Simulation summary

## triclinic Zn3CdGa2N2O4 (P1), +1.5% uniaxial strain along [100], other dimensions held
PET-MAD-S 1.6 (machine-learned potential) results
strain energy: 2.199 meV per atom
uniaxial stress (tension positive): 3.796 GPa

## tetragonal USiS (P4/nmm), +2.4% biaxial strain in the (001) plane, other dimensions held
DFT-r2SCAN results
remark: doubtful
strain energy: 17.85 meV per atom
mean biaxial stress (tension positive): 5.702 GPa